Computed values

We ran DFT (PBEsol) on the cation-first Al2Ga2AsSb3/GaIn3P2As2 interface with GaIn3P2As2 under +1% strain and found that its size of the barrier's strain is 1.42 %.
When tetragonal Cs3 F7 Hg2 [No. 139] is calculated with DFT (r2SCAN), the net moment is 0.00 μB/atom.